Calculated properties

formula  symmetry  case  theory  remark  result
reaction NH₂* + O* → NH* + OH* on Al/Cu-terminated θ-CuAl₂(101)  -  -  RPBE//rev-vdW-DF2  -  activation barrier from the separately adsorbed reactants 1.45 eV
Si2CN4  Aea2  Ta on Si's site  r2SCAN with HSE06 band edges  a charge may not be stable; a further charge may be stable; the carriers may be the host's own; this method missed its lab check  lowest stable charge -3 e
extra Sr atom in PSG with P:Si = 1:8  -  total charge +2, sample mean over the set of cells  PBEsol on r2SCAN geometries  not checked against measurements; the glass is a bond-switching model  barrier to migrate 10 Å from its lowest site 1.83 eV
amorphous multicomponent oxide with In, Ga and Zn cations in a mole ratio of 2:1:3  -  In atom (neighbours O at 2.13, 2.16, 2.19, 2.25 and 2.27 Å; H at 1.92 Å; nearest metal Zn at 3.20 Å; 1.92 Å from the defect) at an O vacancy holding two H (charge +2; as one H on metal and a hydroxyl; the missing O was bonded to 3 In and 1 Zn; nearest metals In at 2.1 Å, In at 2.1 Å, Zn at 2.5 Å, In at 2.6 Å and Zn at 3.2 Å)  r²SCAN  such values missed their lab check, which had only other elements; a learned potential made the glass  quadrupole coupling C_Q of ¹¹⁵In 200 MHz; field-gradient asymmetry η 0.20
Si dangling bond (backed by three Si) with added S near the interface of SiO2 on Si0.75Ge0.25(001) strained to Si  -  at a depth of 0.8 Å in the Si₀.₇₅Ge₀.₂₅ from interface 2  HSE06  one site in one model; a lower structure may be missing; the passivant also bonds to other atoms; the defect moves or rebonds away from this site; its depth differs with its charge; this method missed its lab check  transition level above valence band of Si0.75Ge0.25 (+1/-1) 0.74 eV
vacuum-separated Hf₀.₅Zr₀.₅O₂ (010) slab containing 6 cation planes and constructed from the non-centrosymmetric orthorhombic structure (space group Pca2_1)  -  c is the polar axis, cation planes alternate between Hf and Zr, top and bottom surfaces each carry 2 excess O as peroxide per cell (27 Å²)  r2SCAN+rVV10  not checked against measurements  effective coordination number in cation layer 1 (counted from the face with the higher vacuum level) 6.5; effective coordination number in cation layer 2 (counted from the face with the higher vacuum level) 6.7; effective coordination number in cation layer 3 (counted from the face with the higher vacuum level) 6.8; effective coordination number in cation layer 4 (counted from the face with the higher vacuum level) 6.7; effective coordination number in cation layer 5 (counted from the face with the higher vacuum level) 6.4; effective coordination number in cation layer 6 (counted from the face with the higher vacuum level) 7.3
ferroelectric Pca2_1 HfO₂(001) film sandwiched between W(110) electrodes under short-circuit conditions  -  8 cation planes thick, bcc W strained to fit the film, abrupt single-domain model, polarization counted from cubic fluorite, with 1/2 O added for each outermost cation at its top interface, polarized toward the top interface  PBEsol on r2SCAN+rVV10 geometries  the same calculation in HSE06 missed its lab check  electron barrier (interface that the polarization points away from) 1.57 eV; electron barrier (interface that the polarization points toward) 1.86 eV; hole barrier (interface that the polarization points away from) 2.82 eV; hole barrier (interface that the polarization points toward) 2.53 eV
o-hafnium dioxide  Pca2₁  Mg_Hf-Sc_Hf, charge 0, spin 1/2, about C1 symmetry, nucleus: O with 3 Hf at 2.05 to 2.26 Å, 2.48 Å from the atom with the most spin  r2SCAN on HSE06 geometries  a lower, rearranged state exists; the electron may be partly the host's own; the sign means little, as η is near 1  quadrupole coupling eQVzz/h of ¹⁷O 2.19 MHz
amorphous multicomponent oxide with In, Ga and Zn cations in a mole ratio of 4:1:1  -  O atom (bonded to 2 In and 1 Ga; 2.93 Å from the defect) at interstitial H (charge +1; as a hydroxyl; nearest metals In at 2.6 Å, In at 2.7 Å, In at 2.7 Å, In at 3.0 Å and In at 3.1 Å)  LAK on r2SCAN geometries  such values missed their lab check; a learned potential made the glass  quadrupole coupling C_Q of ¹⁷O 5.12 MHz
gaseous NFBr2  -  name: dibromofluoroamine  binary-encounter-Bethe (BEB) theory on G0W0 levels//ωB97X-D3(BJ)  not checked against measurements  total electron-impact ionization cross section at 12 eV 0.310 Å²; total electron-impact ionization cross section at 15 eV 1.72 Å²; total electron-impact ionization cross section at 20 eV 4.07 Å²; total electron-impact ionization cross section at 30 eV 7.39 Å²; total electron-impact ionization cross section at 50 eV 10.2 Å²; total electron-impact ionization cross section at 70 eV 10.8 Å²
the reaction Ru(chd)(CO)3* → Ru(CO)3* + chd* on Ru(0001) precovered with 3.8 CO per nm²  -  1.59 nm² cell, chd: 1,3-cyclohexadiene  RPBE//rev-vdW-DF2  only an estimate, as no saddle converged; the clean surface's value is doubtful  energy of the transition state less that on the clean surface, both relative to the gas 0.77 eV
bare GeO₂(110) in the rutile structure  -  ordered monolayer of the alcohol C8H18O (R-OH → RO* + H*, R = octyl, H* on a surface anion), 4.2 molecules per square nanometre, with 3 in the computational cell  rev-vdW-DF2  this kind of calculation missed its lab check; sensitive to the slab's thickness; protons moved, so the layer isn't quite the equation's product  monolayer thickness (from the uncoated surface's top atom to the molecules', not counting H) 8.2 Å
single Bi adatom at a close-packed step on the Mo(110) surface  -  -  transition-state theory on RPBE with r2SCAN+rVV10's prefactor  the same calculation in r2SCAN+rVV10 missed its lab check on barriers; the prefactor is assumed, and may be tenfold off  rate per path of descending the step by exchange (25 °C) 3e-05 s⁻¹; rate per path of descending the step by exchange (100 °C) 0.068 s⁻¹; rate per path of descending the step by exchange (250 °C) 440 s⁻¹; rate per path of descending the step by exchange (400 °C) 57000 s⁻¹
c-boron nitride  -  V_B-Hᵢ, charge -1, C1 but nearly C3v symmetry, local vibrational mode: the 2nd highest of 2, a bend or wag of H across its bond to N  PBEsol at r2SCAN's lattice  may lie within the host's longitudinal optical band  harmonic wavenumber 1266 cm-1
gas-phase dissociation IrMe(CO)3 → Ir(CO)3 + CH3  -  -  CCSD(T)//ωB97X-D3(BJ)  not checked against measurements  bond dissociation energy at 0 K 2.86 eV
reaction AlH3(N(CH3)3)* → AlH3* + N(CH3)3* on Al-terminated RuAl(100) precovered with 2.5 Me-amd per nm²  -  1.61 nm² cell, Me-amd: N,N'-dimethylacetamidinate  rev-vdW-DF2  this method missed its lab check on clean surfaces' barriers; only an estimate, as no saddle converged  activation barrier from the adsorbed reactant 0.45 eV
hexagonal WC (tungsten monocarbide)  P-6m2  Pd diffusion via vacancies, substitutional on the W site, paired with V_W  r²SCAN  -  Bader charge of Pd (at the transition state) 0.22 e; magnetic moment of Pd (at the transition state) 0 μB; relaxation volume (at the transition state) 1.2 Å³; shortest Pd-C distance (at the transition state) 2.25 Å; shortest Pd-W distance (at the transition state) 2.81 Å
the gas-phase protolysis Ti(NH2)3F + NH3 → Ti(NH2)4 + HF  -  -  ωB97M-V//ωB97X-D3(BJ)  this method missed its lab check on activation energies; the saddle lies below the separated products  activation enthalpy at 298 K (from separated reactants, singlet path) 70.9 kJ/mol
F-covered Au(111) at a coverage of 3.4 F atoms/nm², starting from the clean surface  -  removal of one surface atom as AuF3(g), A = 0.87 nm² per surface cell  r2SCAN+rVV10  not checked against measurements; an upper bound  removal energy (at the easiest site found, with any ligands taken from the surface) 4.62 eV
B20 ruthenium monosilicide  -  Arᵢ  r2SCAN with HSE06 band edges  a lower state may be missing; the carriers may be the host's own; a further charge may be stable; this method missed its lab check  highest stable charge 2 e; lowest stable charge 0.00 e
4H-SiC  P63mc  vanadium (V, which isn't a vacancy) on Si's site next to a vacancy of C, on the hexagonal site of C and the quasi-cubic site of Si, net spin 1 μB at charge +2 and 2 μB at charge +1, in a metastable form at charge +1  r²SCAN  such energies were too low in their lab check  vertical emission energy if radiative (electron capture at charge +2) 2.10 eV; vertical photoionization energy (hole release from charge +2) 0.51 eV
cubic ZrN (zirconium mononitride)  Fm-3m  Reᵢ  r²SCAN  -  Bader charge of Re 0.09 e; magnetic moment of Re 0 μB; relaxation volume 25.2 Å³; shortest Re-N distance 2.02 Å; shortest Re-Zr distance 2.27 Å
In₂O₃(111) (bixbyite, clean surface)  -  O atom (bonded to Mo) of intact adsorbed MoO2Cl2, surface coverage 0.56 nm⁻²  PBEsol ΔSCF on r2SCAN+rVV10 geometries  not checked against measurements; at best metastable, as a reacted form is lower; less sure, as electrons probably drifted into a level that the hole pulls down  core-level O 1s binding-energy shift (relative to O bonded to Mo in gaseous MoO2Cl2) -1.89 eV
antiferrodistortive strontium titanium oxide  -  Pt_Ti, charge 0, atom: Sr with 12 O at 2.65 to 2.88 Å and 1 Pt at 3.38 Å, 3.4 Å from the defect  PBEsol ΔSCF on r2SCAN geometries  such values missed their lab check, which had only other elements  core-level Sr 3d binding-energy shift (relative to the perfect crystal) 0.09 eV
diamond-cubic Ge  Fd-3m  N on Ge's site next to interstitial O, at the measured lattice, charge -1, C1 symmetry, local vibrational mode: the 3rd highest of 4  r²SCAN  -  share of the mode's kinetic energy (on the defect's N) 0.91; share of the mode's kinetic energy (on a Ge 1.76 Å from the defect's O) 0.04; share of the mode's kinetic energy (on a Ge 1.96 Å from the defect's N) 0.03; angle of the motion from a ⟨110⟩ direction (for the defect's N) 24 degrees
SiO₂/Si(001) stack  -  Si atom (bonded to 3 O at 1.62 to 1.65 Å and 1 C at 1.83 Å; bonded to the added C; 3.2 Å into the amorphous SiO2 from the interface) at a Si dangling bond (backed by three O) with added CH3 (charge 0; 2.8 Å into the amorphous SiO2 from the interface) in a stack  PBEsol ΔSCF on HSE06 geometries  atoms' shifts narrowly missed their lab check; one small model of the interface; the frozen core made Si's shifts 12% too large in test molecules; includes this model's interface dipole  core-level Si 2p binding-energy shift (relative to the mean line inside the Si without the defect) 2.80 eV; initial-state part of the Si 2p shift (relative to the mean line inside the Si without the defect) 0.72 eV; final-state (screening) part of the Si 2p shift (relative to the mean line inside the Si without the defect) 2.08 eV
alpha-aluminium oxide  R-3c  Hf_Al-Hᵢ, charge -2, atom: O with 2 Al at 1.75 to 1.79 Å and 1 Hf at 2.10 Å, 2.1 Å from the defect  PBEsol ΔSCF on r2SCAN geometries  such values missed their lab check  core-level O 1s binding-energy shift (relative to the perfect crystal) -1.92 eV
interstitial H in amorphous In-Sn-Zn-O with an In:Sn:Zn atomic ratio of 4:1:1  -  defect charge -1, OH group bound through O to Sn, Zn and In at 2.20, 2.21 and 2.33 Å, respectively, next-nearest O at 2.1 Å from H  r²SCAN  a learned potential made the glass; this method's wavenumbers just missed their lab check  harmonic O-H stretch wavenumber 3542 cm-1; O-H bond length 0.976 Å; Bader charge of H 0.59 e
Ir(111) with one fcc-bound O atom per four top-layer Ir atoms (2×2 periodicity)  -  Br atom (bonded to Ti, and to Ir of the surface; one of 3 alike) of intact adsorbed TiBr4, surface coverage 0.98 nm⁻²  RPBE ΔSCF on r2SCAN+rVV10 geometries  not checked against measurements; at best metastable, as a reacted form is lower; a bond of the surface opens  core-level Br 3d5/2 binding-energy shift (relative to Br bonded to Ti in gaseous TiBr4, after adding the adsorbate-free surface's work function) -1.87 eV
normal spinel magnesium aluminum oxide  -  Y_Al  r2SCAN with HSE06 band edges + a polaron self-interaction correction  such peaks were too low in GaN  emission peak if radiative (electron capture at charge +1) 5.11 eV
a-InGaO (In:Ga = 1:2)  -  O atom (bonded to 1 In and 2 Ga; 2.94 Å from the defect) at interstitial H (charge -1; as H on metal; nearest metals In at 1.8 Å, In at 1.9 Å, Ga at 2.6 Å, Ga at 3.0 Å and Ga at 3.1 Å)  r²SCAN  not checked against measurements; a learned potential made the glass; usually not the lowest form at this charge; includes a lasting rearrangement of the glass; without the cell's charged background, about 0.2 eV higher per unit of positive charge; with the core hole its sign may differ  initial-state O 1s binding-energy shift (relative to its element's mean in the defect-free film) 0.00 eV; initial-state O 1s binding-energy shift (relative to the same atom without the defect) -0.01 eV
AlMe2(OiPr) adsorbed on Si(100)-(2×1), with one NH2 and one H on each dimer, and every NH2 on the same side of the row  -  molecular adsorption, coverage 0.85 nm⁻²  r2SCAN+rVV10  -  shortest bond from adsorbate Al to surface N 2.02 Å; shortest hydrogen bond (N-H···O, from the surface's H to the acceptor) 1.96 Å; largest change in Al-O bond length on adsorption 0.066 Å; largest change in Al-C bond length on adsorption 0.033 Å